Relaxed structures from a DFT study of these cases:
- interstitial N in Al3Ti (I4/mmm)
- interstitial N next to a vacancy of Ti in Al3Ti (I4/mmm)
- interstitial N next to a vacancy of Al in Al3Ti (I4/mmm)

They can include metastable forms and reference structures, such as a clean host or a free molecule. Learned potentials proposed many of the starting structures, and made any amorphous part.

A periodic cell (Al191NTi64), relaxed in r2SCAN:
256
Lattice="0 0 17.1116 0 15.3065 8.5558 -15.3065 0 8.5558" pbc="T T T"
Al -0.004 1.902 2.138
Al -7.66 0.006 4.284
Ti -5.738 1.912 4.276
Ti -1.913 1.91 4.274
Al -0.002 3.826 4.274
Al -9.564 0.005 6.418
Al -5.739 0.003 6.418
Al -1.913 0 6.412
Al -7.651 1.918 6.417
Al -3.824 1.915 6.414
Al -0.003 1.915 6.414
Al -5.736 3.829 6.414
Al -1.913 3.835 6.414
Al -3.827 5.749 6.412
Al 0.001 5.749 6.412
Al -1.913 7.675 6.389
Al -1.913 9.565 8.422
Ti -11.466 0.012 8.557
Ti -7.65 0.004 8.556
Ti -3.824 0.001 8.552
Ti -0.002 0.001 8.552
Al -9.562 1.919 8.555
Al -5.735 1.919 8.554
Al -1.913 1.919 8.554
Ti -11.484 3.823 8.554
Ti -7.649 3.831 8.554
Ti -3.821 3.838 8.552
Ti -0.005 3.838 8.552
Al -9.572 5.734 8.555
Al -5.738 5.746 8.551
Al -1.913 5.765 8.551
Ti -7.667 7.642 8.557
Ti -3.829 7.679 8.553
N -1.913 11.48 8.734
Al -13.379 0.009 10.697
Al -9.559 0.005 10.696
Al -5.738 0.002 10.692
Al -1.913 0.007 10.685
Al -11.475 1.917 10.695
Al -7.648 1.918 10.693
Al -3.827 1.919 10.69
Al 0 1.919 10.69
Al -13.398 3.82 10.692
Al -9.567 3.827 10.694
Al -5.735 3.834 10.692
Al -1.913 3.834 10.689
Al -11.485 5.735 10.693
Al -7.658 5.736 10.695
Al -3.822 5.751 10.693
Al -0.004 5.751 10.693
Al -9.574 7.648 10.696
Al -5.754 7.644 10.697
Al -1.913 7.681 10.68
Al -7.666 9.559 10.701
Al -3.873 9.554 10.723
Al -5.77 11.48 10.718
Al -3.873 13.406 10.723
Al -1.913 15.278 10.68
Al -1.913 11.48 10.772
Al -11.473 0.006 12.84
Al -7.65 0.002 12.832
Al -3.833 -0.001 12.822
Ti -13.395 1.912 12.832
Ti -9.563 1.915 12.834
Ti -5.738 1.916 12.831
Ti -1.913 1.908 12.828
Al -11.481 3.825 12.833
Al -7.652 3.828 12.833
Al -3.825 3.827 12.83
Al -0.002 3.827 12.83
Ti -13.395 5.737 12.831
Ti -9.57 5.738 12.834
Ti -5.738 5.741 12.832
Ti -1.913 5.743 12.83
Al -7.66 7.648 12.84
Al -11.483 7.651 12.832
Al -3.827 7.657 12.836
Al 0.001 7.657 12.836
Ti -9.57 9.564 12.836
Ti -5.754 9.561 12.842
Ti -1.913 9.577 12.81
Al -7.663 11.48 12.842
Ti -9.57 13.396 12.836
Ti -5.754 13.398 12.842
Ti -1.913 13.383 12.81
Al -3.827 15.303 12.836
Al 0.001 15.303 12.836
Al -3.851 11.48 12.853
Al -15.294 9.592 14.942
Al -13.394 0.003 14.974
Al -9.569 0.005 14.974
Al -11.483 1.918 14.973
Al -7.65 1.913 14.972
Al -3.827 1.904 14.968
Al 0.001 1.904 14.968
Al -13.397 3.829 14.97
Al -9.567 3.827 14.972
Al -5.736 3.824 14.97
Al -1.913 3.819 14.969
Al -11.483 5.74 14.972
Al -7.651 5.736 14.973
Al -3.824 5.738 14.97
Al -0.003 5.738 14.97
Al -9.564 7.648 14.974
Al -13.399 7.663 14.97
Al -5.739 7.651 14.974
Al -1.913 7.653 14.967
Al -11.473 9.561 14.972
Al -7.655 9.564 14.976
Al -3.828 9.565 14.972
Al 0.001 9.565 14.972
Al -13.378 11.48 14.972
Al -9.568 11.48 14.977
Al -5.745 11.48 14.978
Al -1.913 11.48 14.966
Al -11.473 13.398 14.972
Al -7.655 13.395 14.976
Al -3.828 13.395 14.972
Al 0.001 13.395 14.972
Ti -11.483 0.004 17.112
Ti -7.667 0.012 17.113
Al -13.398 1.919 17.109
Al -9.572 1.919 17.111
Al -5.738 1.907 17.106
Al -1.913 1.888 17.106
Ti -11.484 3.831 17.11
Ti -7.649 3.823 17.11
Ti -3.821 3.815 17.108
Ti -0.005 3.815 17.108
Al -13.396 5.746 17.106
Al -9.562 5.734 17.111
Al -5.735 5.735 17.109
Al -1.913 5.735 17.11
Ti -11.466 7.642 17.113
Ti -7.65 7.649 17.112
Ti -15.304 7.679 17.109
Ti -3.824 7.652 17.108
Ti -0.002 7.652 17.108
Al -13.356 9.541 17.114
Al -9.563 9.565 17.113
Al -5.738 9.567 17.115
Al -1.913 9.567 17.111
Ti -15.233 11.48 17.148
Ti -11.482 11.48 17.116
Ti -7.651 11.48 17.113
Ti -3.825 11.48 17.112
Ti -0.002 11.48 17.112
Al -13.356 13.419 17.114
Al -9.563 13.395 17.113
Al -5.738 13.393 17.115
Al -1.913 13.392 17.111
Ti -15.304 15.28 17.109
Al -13.395 0.002 19.248
Al -11.485 1.918 19.249
Al -3.822 1.902 19.249
Al -13.398 3.834 19.248
Al -5.735 3.82 19.248
Al -1.913 3.819 19.244
Al -7.648 5.735 19.249
Al -3.827 5.735 19.246
Al 0 5.735 19.246
Al -1.913 7.646 19.241
Al -5.738 7.652 19.248
Al -7.651 9.567 19.249
Al -7.651 13.393 19.249
Al -9.574 0.005 19.252
Al -5.754 0.009 19.253
Al -7.658 1.917 19.25
Al -9.567 3.827 19.25
Al -11.475 5.736 19.25
Al -13.379 7.644 19.253
Al -9.559 7.648 19.252
Al -15.26 9.554 19.279
Al -11.467 9.559 19.257
Al -3.823 9.567 19.253
Al -0.004 9.567 19.253
Al -13.363 11.48 19.274
Al -9.564 11.48 19.252
Al -5.732 11.48 19.256
Al -1.913 11.48 19.26
Al -15.26 13.406 19.279
Al -11.467 13.401 19.257
Al -3.823 13.392 19.253
Al -0.004 13.392 19.253
Al -15.3 -0.001 21.378
Al -11.483 0.002 21.388
Ti -13.395 1.916 21.387
Ti -9.57 1.915 21.39
Al -11.481 3.828 21.389
Al -7.652 3.825 21.389
Al -3.825 3.826 21.386
Ti -13.395 5.741 21.388
Ti -9.563 5.738 21.39
Ti -5.738 5.737 21.387
Ti -1.913 5.745 21.384
Al -11.473 7.648 21.396
Al -7.65 7.651 21.388
Al -3.833 7.654 21.378
Ti -13.379 9.561 21.398
Ti -9.563 9.564 21.392
Ti -5.742 9.57 21.386
Ti -1.913 9.552 21.383
Al -15.282 11.48 21.409
Al -11.47 11.48 21.398
Al -7.654 11.48 21.386
Al -3.803 11.48 21.443
Al -0.023 11.48 21.443
Ti -13.379 13.398 21.398
Ti -9.563 13.396 21.392
Ti -5.742 13.389 21.386
Ti -1.913 13.407 21.383
Al -11.483 1.913 23.527
Al -13.397 3.824 23.526
Al -9.567 3.827 23.527
Al -11.483 5.736 23.529
Al -7.65 5.74 23.527
Al -9.569 7.648 23.53
Al -13.394 7.651 23.529
Al -5.734 7.663 23.526
Al -11.478 9.564 23.532
Al -7.66 9.561 23.528
Al -3.839 9.592 23.498
Al -13.388 11.48 23.534
Al -9.565 11.48 23.532
Al -5.755 11.48 23.528
Al -11.478 13.395 23.532
Al -7.66 13.398 23.528
Al -3.839 13.367 23.498
Al -5.734 15.297 23.526
Al -1.913 15.285 23.501
Al -1.913 13.395 25.533
Al -13.396 1.907 25.662
Al -13.398 5.735 25.665
Ti -11.483 7.649 25.668
Al -5.777 9.541 25.67
Al -13.395 9.567 25.671
Al -9.57 9.565 25.669
Ti -11.482 11.48 25.669
Ti -7.651 11.48 25.672
Ti -3.9 11.48 25.704
Al -13.395 13.393 25.671
Al -9.57 13.395 25.669
Al -5.777 13.419 25.67
Ti -3.829 15.28 25.665
Al -13.395 7.652 27.803
Al -11.482 9.567 27.805
Al -13.401 11.48 27.812
Al -9.569 11.48 27.808
Al -11.482 13.393 27.805
Al -7.666 13.401 27.813
Al -15.3 7.654 29.933
Ti -13.391 9.57 29.942
Al -11.479 11.48 29.942
Ti -13.391 13.389 29.942
Al -15.294 13.367 32.053
Al -13.399 15.297 32.082
